initially bare Ag(100), after adsorbing 24.1 F per nm², 1.33 nm² cell; r2SCAN+rVV10 (remark: a rebuilt layer, which a real surface needn't reach; from a provisional projection); initial mean ICOHP of intact Ag–Ag backbonds, surface Ag later bonded to 4 added F -0.60 eV; bond-averaged ICOHP for intact back bonds from surface Ag with 4 added F to neighboring Ag, after modification -0.50 eV